Calculated properties

formula & space group & method & remark & net magnetic moment μ [μ_B/atom] & expt. \\
\hline
CsCaAs & P4/nmm, tetragonal & DFT (PBE) & - & 0.0 & - \\
Mg$_3$Fe$_2$H$_{14}$ & P$\bar{4}$, tetragonal & DFT (r2SCAN) & - & 0.0 & - \\
LuRu$_3$BeB & P$\bar{6}$m2, hexagonal & DFT (r2SCAN) & - & 0.1 & - \\
Bi$_2$Te & P$\bar{3}$m1, trigonal & r2SCAN+rVV10 & - & 0.0 & - \\
MnNb4N5 & Pmm2 & DFT (r2SCAN) & - & 0.0 & - \\
MnCo$_4$P & R3m, rhombohedral & DFT (r2SCAN) & - & 1.7 & - \\
MoReO$_6$ & P4/nmm, tetragonal & r2SCAN+U & - & 0.0 & - \\
Sn2TeS6 & P-31m & DFT (PBE) & - & 0.0 & - \\
Sr$_2$FeO$_2$(BO$_3$) & Pnma, orthorhombic & DFT (r2SCAN) & - & 0.0 & - \\
Ni3CoGdB & #65 & DFT (r2SCAN) & the magnetic order is undecided & 0.0 & - \\
Te$_4$Se$_5$ & P3m1, trigonal & r2SCAN+rVV10 & - & 0.0 & - \\
KAg$_3$S$_2$ & Fd$\bar{3}$m, cubic & r2SCAN+rVV10 & - & 0.0 & - \\
Fe$_2$O$_3$ & Cmc2$_1$, orthorhombic & r2SCAN+U & - & 0.0 & Fe2O3 (γ): saturation moment per atom 0.472 μB (4.2 K) \\
(H2O2)(Cl2)2 & P21 & r2SCAN+D3 & - & 0.0 & - \\
Li2InAlTe4 & I-4 & HSEsol & - & 0.0 & - \\
GdFe2Ge2 & I4/mmm & DFT (r2SCAN) & the magnetic order is undecided & 2.5 & - \\